## a Σ3(111) grain boundary in Ir with P for its roomy atom, in a 2-fold cell
r2SCAN (our DFT code, on a learned potential's structure) results
resistance-area product: 0.648 fΩ m²

## a (20-21) grain boundary in Ru with O in hole 3
r2SCAN (CP2K, on a learned potential's structure, f shell: True, mesh ang: 28, transmission mesh ang: 130) results
resistance-area product: 0.575 fΩ m²

## Cu Σ11(113) grain boundary
LDA (CP2K, on a learned potential's structure, transmission mesh ang: 130) results
resistance-area product: 0.061 fΩ m²

## a Σ5(210) grain boundary in Ir with B in hole 1
r2SCAN (CP2K, on a learned potential's structure, mesh ang: 28, transmission mesh ang: 130) results
resistance-area product: 0.505 fΩ m²